DFT results

Compound, Space group, Case, Functional, Remark, Result
double perovskite Ca2AlTaO6, -, -, r²SCAN, -, net spin moment 0.00 μB/atom
intermetallic KAu8Ga14, P-3m1, -, r²SCAN, -, net spin moment 0.00 μB/atom
YThSb2, I41/amd, -, r2SCAN+rVV10, -, mass density 7.57 g/cm3; energy relative to the most stable decomposition products 7 meV atom⁻¹; cohesion energy 5.29 eV/atom; total density of states (TDOS) at EF 0.43 per eV per atom
Sc2AsS, P4/mmm, -, r²SCAN, -, ΔHf -1.88 eV/atom
Ba2PbTiO6 (barium lead titanium oxide), Pmc21, -, "r2SCAN, averaged at 300 K, over all directions", -, mean hole effective mass mh* 2.36 m₀
KBa2Ag3Te6 (potassium barium silver telluride), Immm, -, r2SCAN+rVV10, -, ΔR between polarizations at 633 nm 5 points; CIELAB a* − b* 23
MnPtO4 (manganese platinum oxide), Fdd2, -, r2SCAN+U, -, mass density 8.68 g/cm3
Ti3Re, Fm-3m, -, r²SCAN, -, largest local moment 1.08 μ_B; Js 0.46 T; abs(P(EF)) 19 %; energy change from FM to the most stable non-FM ordering 38 meV per magnetic atom
Ni4SiB, Pnma, -, "r2SCAN, at 300 K with vibrations", -, vibrationally corrected r²SCAN volume at 300 K 9.83 Å^3/atom
Tl2CuMgScTe4, R3m, -, HSE06, -, calculated electronic band gap 1.06 eV
AgRh2Ir3Sb4Te2Se6, P-1, -, r2SCAN+rVV10, -, average volume per atom 20.8 Å^3/atom
Cs5AgSi3Te9, P213, -, r2SCAN+rVV10, -, elastic shear modulus 5 GPa; elastic modulus 13 GPa
Li2Pt3Ge (lithium platinum germanide), P-3m1, -, r²SCAN, -, ΔHf -0.62 eV/atom
CsCuTeSe3, P213, temperature: 300, "Boltzmann equation in PET-MAD, on a structure that the potential relaxed and DFT didn't", -, "mean lattice thermal conductivity κL at 300 K (BTE, machine learning potential) 0.18 W m⁻¹ K⁻¹; highest principal lattice thermal conductivity at 300 K from the Peierls–Boltzmann equation with a machine-learned force field 0.18 W m⁻¹ K⁻¹; lowest directional lattice thermal conductivity at 300 K from the Boltzmann transport equation with a machine-learning interatomic potential 0.18 W m⁻¹ K⁻¹; κL,max/κL,min at 300 K (MLIP, BTE) 1.00; directionally averaged lattice thermal conductivity κL of the isotopically pure crystal at 300 K from the phonon BTE with an ML potential 0.18 W m⁻¹ K⁻¹; MLIP-BTE average phonon linewidth normalized by frequency at 300 K 7.71 %"
GaGe2SbTe6, R3, -, r2SCAN+rVV10, -, elastic shear modulus 15 GPa; elastic modulus 38 GPa
Co3RuB5 (cobalt ruthenium boride), Cm, -, r²SCAN, the magnetic order is undecided, net spin moment 0.20 μB/atom
BaSrAuP (barium strontium gold phosphide), F-43m, -, r2SCAN+rVV10, -, average volume per atom 28.1 Å^3/atom
periclase (magnesium monoxide), -, "temperature: 300, grain: 20", "Boltzmann equation in PET-MAD, on a structure that the potential relaxed and DFT didn't", -, "average lattice thermal conductivity at 300 K for a grain size of 20 nm (BTE, machine-learning potential) 20.39 W m⁻¹ K⁻¹"
Sr2Al2TiGeO6(BO3)2, P-3, -, HSE06, -, "calculated smallest direct band-gap energy Eg,dir 4.42 eV"
SiTe2O8, P2, -, HSE06, -, maximum directional lattice thermal conductivity κ_lat at T = 300 K (BTE with HSE06 force constants) 16.65 W m⁻¹ K⁻¹
Ni4Ga3Ge (nickel gallium germanide), Im-3m, -, r²SCAN, -, elastic shear modulus 43 GPa; elastic modulus 119 GPa
SrGeO3, P-1, -, r²SCAN, -, elastic shear modulus 27 GPa; elastic modulus 71 GPa
Cu3Ti2Nb2O12, Pn-3, -, r2SCAN+U, -, "calculated smallest direct band-gap energy Eg,dir 1.98 eV"
CaNb2CN2, R-3m, -, r²SCAN, -, elastic shear modulus 145 GPa; elastic modulus 362 GPa
Ta2V4O9 (tantalum vanadium oxide), R-3c, -, r2SCAN+U with independent particles and r2SCAN+U's gap, -, polarization anisotropy of the absorption onset 0.04 eV; independent-particle electronic dielectric constant 8.03; absorption coefficient at 589 nm 29.60 per μm; maximum theoretical power conversion efficiency (PCE) of a solar absorber layer 30 nm thick 19.0 %
Ag2CdSiTe4, I-4, -, r²SCAN, -, mass density 5.69 g/cm3; energy relative to the most stable decomposition products -2 meV atom⁻¹; cohesion energy 2.80 eV/atom
Be3FeO4 (beryllium iron oxide), P-43m, -, "r2SCAN+U, with HSE06's ε∞", -, "maximum zone-center phonon frequency with LO-TO splitting 954 1/cm; wavenumber span over which the real part of the dielectric function ε1 is negative, within 770 to 1250 cm⁻¹ 173 1/cm"
Ga5Al5Sb8As2, P2, -, r2SCANh, -, clamped-ion dielectric permittivity ε(∞) 11.14; lowest optical phonon frequency ω_opt(Γ) 64 1/cm; maximum zone-center phonon frequency with LO-TO splitting 349 1/cm
PaNb3O10 (protactinium niobium oxide), P6mm, -, HSE06, -, hole Fermi surface complexity factor (HSE06) 2.8; smallest eigenvalue of the HSE06 hole effective mass tensor 1.00 m₀; largest eigenvalue of the HSE06 hole effective mass tensor 3.97 m₀; HSE06 minimum direct VB1–VB2 splitting near the VBM 0.00 eV; assured Nv*K* for holes (HSE06) 2.8; assured HSE06 hole DOS effective mass 3.55 m₀
AgAuI2, C2/c, -, HSEsol, -, average volume per atom 32.6 Å^3/atom
HfIr6InB, F-43m, -, r²SCAN, -, elastic shear modulus 141 GPa; elastic modulus 364 GPa
palladium(IV) oxide, Pnnm, wavelength: 248, "HSE06 with independent particles, at long wavelengths", -, zero-frequency refractive index n(0) from HSE06 bands in the IPA 3.22; zero-frequency IPA birefringence from the HSE06 band structure 0.194